DFT results

We ran r²SCAN on tetragonal Mg5PtAg4 [P4/mmm] and found that its Pt 5d projected DOS at the Fermi level (states/eV per Pt atom) is 0.27 and its Ag 4d projected DOS at the Fermi level (states/eV per Ag atom) is 0.027.